tetragonal SrCuSeF(1 0 2) slab (P4/nmm), top layer CuF, then SrSe by r2SCAN meta-GGA -> calculated gap at face 1.45 eV
ilmenite-type magnesium metagermanate(10-11) slab, top layer O, then Ge by r2SCAN meta-GGA -> calculated gap at face 3.79 eV
triclinic MnFe(BO3)2(0 1 1) slab (P-1), top layer 2 O, then MnFeB2O2 by r2SCAN+U -> calculated gap at face 0.72 eV
monoclinic C2H4LiO5P(0 2 1) slab (P21/c), top layer half a layer of H, then LiO by r2SCAN+rVV10 -> calculated gap at face 5.32 eV
monoclinic C4H10N2O10Zn(1 0 0) slab (C2/c), top layer O, then 2 H by r2SCAN+rVV10 -> calculated gap at face 3.96 eV
orthorhombic dipotassium fluorophosphate (K2PO3F) (Pnma), (1 0 1) face, top layer 2 O, then K by r2SCAN meta-GGA -> calculated gap at face 4.10 eV
orthorhombic CeTeCl(1 0 1) slab (Pnma), top layer CeTe, then Te by r2SCAN+rVV10 -> calculated gap at face 0.52 eV
AgZnInTe3 (Cm), (010) surface, ending in AgZnInTe3 over AgZnInTe3 by r2SCAN+rVV10 -> calculated gap at face 0.57 eV
cubic lithium tetrafluoroantimonate(III) (LiSbF4) (P213), (1 0 0) face, top layer F, then F, Sb and Li by r2SCAN meta-GGA -> calculated gap at face 5.56 eV
monoclinic silver(I) phosphate (Ag3PO4) (C2/c), (0 0 1) face, top layer half a layer of Ag, then Ag and O by r2SCAN meta-GGA -> calculated gap at face 0.76 eV
orthorhombic Bi2TeO6(0 0 1) slab (Cmce), top layer half a layer of Bi2Te, then O by r2SCAN meta-GGA -> calculated gap at face 1.45 eV
tetragonal AgMg2GaSe4(1 0 1) slab (I-42m), top layer half a layer of Ag, then Se by r2SCAN+rVV10 -> calculated gap at face 1.63 eV
aeschynite-type calcium metatantalate(1 0 0) slab, top layer 2 O, then Ca by r2SCAN meta-GGA -> calculated gap at face 3.28 eV
hexagonal La3MnFeS7(11-20) slab (P63), top layer La, then LaS2 by r2SCAN meta-GGA -> calculated gap at face 0.56 eV
tetragonal BaZrN2(1 0 0) slab (P4/nmm), top layer BaZrN2, then BaZrN2 by r2SCAN meta-GGA -> calculated gap at face 1.47 eV
rhombohedral HgCdS2(11-20) slab (R3m), top layer HgCdS2, then HgCdS2 by r2SCAN+rVV10 -> calculated gap at face 0.49 eV
K2PdS8O26 (P-1), (001) surface, ending in O over O and K by r2SCAN meta-GGA -> calculated gap at face 2.07 eV
delta-YDS(2 1 0) slab (Pnma), top layer O, then O and O by r2SCAN meta-GGA -> calculated gap at face 4.77 eV
cubic ZrVF6(1 0 0) slab (Fm-3m), top layer half a layer of F, then ZrVF4, 2 F and ZrVF4 by r2SCAN+U -> calculated gap at face 2.37 eV
monoclinic YCo3O6(0 1 0) slab (C2/m), top layer CoO2, then YCoO2 by r2SCAN+U -> calculated gap at face 1.38 eV
6-manganese tetraphosphide(0 0 1) slab, top layer P, then P and Mn by r2SCAN meta-GGA -> calculated gap at face 0.16 eV
orthorhombic Ho3GaS6(1 1 0) slab (Cmc21), top layer S, then Ho by r2SCAN meta-GGA (remark: 4f levels left out) -> calculated gap at face 2.49 eV
monoclinic Ca5P8(0 1 0) slab (C2/m), top layer Ca, then Ca and 2 P by r2SCAN meta-GGA -> calculated gap at face 1.41 eV
triclinic RbSbBrF3(0 0 1) slab (P-1), top layer Br, then Sb by r2SCAN meta-GGA -> calculated gap at face 4.19 eV
LaAgTeS (R-3m), (0001) surface, ending in Ag over Te by r2SCAN+rVV10 -> calculated gap at face 1.57 eV
orthorhombic Li2FeBr4(2 0 1) slab (Cmmm), top layer Br, then Li2FeBr2 by r2SCAN+U -> calculated gap at face 3.02 eV
Zn3(HPO4)(SeO3)2·H2O (P-1), (21-1) surface, ending in O over HO8Se by r2SCAN meta-GGA -> calculated gap at face 2.22 eV
tetragonal Ba3Sc2O5S(0 0 1) slab (P4/mmm), top layer half a layer of S, then Ba by r2SCAN meta-GGA -> calculated gap at face 2.05 eV
tetragonal BaAg2SiSe4(1 0 0) slab (I-42m), top layer 2 Se, then BaAg2Si by r2SCAN+rVV10 -> calculated gap at face 0.67 eV
Nb4O5 (P42/nmc), (001) surface, ending in 2 Nb over 5 O by r2SCAN meta-GGA -> calculated gap at face 0.00 eV
triclinic calcium manganese diphosphate (CaMnP2O7) (P-1), (0 1 0) face, top layer 3 O, then Ca by r2SCAN+U -> calculated gap at face 4.31 eV
tetragonal Ba9Ge4O(0 0 1) slab (I4/m), top layer Ba9Ge4O, then Ba9Ge4O by r2SCAN meta-GGA -> calculated gap at face 0.21 eV